Calculated properties

1. Heusler Co2FeGe in Fm-3m, (331) surface: r²SCAN WF 4.27 eV
2. Os1 Si1 Ta2 in P42/n, no. 86, (1 1 0) surface plane: GGA-PBEsol WF 4.25 eV
3. N7 Ni1 Ti6 in P21/m, no. 11, (0 0 1) surface plane: r²SCAN WF 4.18 eV
4. Ta6BiSb in Pm-3, (110) surface: r²SCAN WF 4.21 eV
5. Co1 Pd5 Si3 in Amm2, no. 38, (0 1 0) surface plane: r²SCAN WF 4.64 eV
6. NbCr2C2 in P-3m1, (01-11) surface, no spin: GGA-PBEsol WF 3.98 eV
7. L12 Mn3Ge, (1 1 0) surface plane: r²SCAN WF 4.01 eV
8. Fe6 Ga1 Ti5 in Cmmm, no. 65, (1 3 2) surface plane, spin polarization neglected: r²SCAN WF 4.57 eV
9. Y3Zr2N4 in P-3m1, (0001) surface: r2SCAN+rVV10 WF 3.62 eV
10. NbWB2 in I41md, (110) surface: r²SCAN WF 4.41 eV
11. Ni1 Pt1 in Pmma, no. 51, (1 0 1) surface plane: r²SCAN WF 4.71 eV
12. TcNi2B2 in Pmmn, (012) surface, no spin: r²SCAN WF 4.89 eV
13. Os1 Pa1 Y1 in Pnma, no. 62, (3 0 1) surface plane: r²SCAN WF 3.30 eV
14. Cr6 Ga4 Pd1 in P4/mmm, no. 123, (0 0 1) surface plane: r²SCAN WF 3.97 eV
15. Al2 Co1 Cr1 in P4/mmm, no. 123, (1 1 0) surface plane: r²SCAN WF 4.57 eV
16. Be1 Mn6 Nb4 Zn1 in P-3m1, no. 164, (10-12) surface plane: r²SCAN WF 3.98 eV
17. Be1 Fe1 Ir2 in Fm-3m, no. 225, (2 1 1) surface plane: r²SCAN WF 4.79 eV
18. L21 ScCo2Si, (3 3 1) surface plane: r²SCAN WF 3.56 eV
19. Fe7 Nb4 Zr2 in R-3m, no. 166, (10-14) surface plane: r²SCAN WF 3.57 eV
20. Ni2BeSi in P21, (10-1) surface, no spin: r²SCAN WF 4.66 eV
21. Fe3Al in Pm-3n, (210) surface: r²SCAN WF 4.35 eV
22. Hf1 Mn4 Nb1 in P63mc, no. 186, (10-10) surface plane: GGA-PBEsol WF 3.99 eV
23. Zn2SnSb2 in C2/m, (20-1) surface: r2SCAN+rVV10 WF 4.72 eV
24. Al3 Pt2 Si1 in Cmc21, no. 36, (2 1 0) surface plane: r²SCAN WF 4.72 eV
25. C3 Fe2 Ga1 Ti2 in P63/mmc, no. 194, (10-10) surface plane, spin polarization neglected: GGA-PBEsol WF 4.25 eV
26. La1 Pd5 in P6/mmm, no. 191, (10-12) surface plane: r²SCAN WF 4.13 eV
27. Nb2Mn3Al in P63/mmc, (10-12) surface: r²SCAN WF 4.01 eV
28. MnFe5 in F-43m, (210) surface: r²SCAN WF 4.00 eV
29. Fe2 Li1 Mo3 N6 in Cmcm, no. 63, (0 0 1) surface plane: GGA-PBEsol WF 3.29 eV
30. Cu1 Hg1 Pd2 in P4/mmm, no. 123, (1 1 0) surface plane: r²SCAN WF 4.67 eV
31. CuS2 in Pa-3, (210) surface: r2SCAN+rVV10 WF 5.42 eV
32. Fe1 Mn1 Mo1 in P4122, no. 91, (2 1 0) surface plane: r²SCAN WF 4.11 eV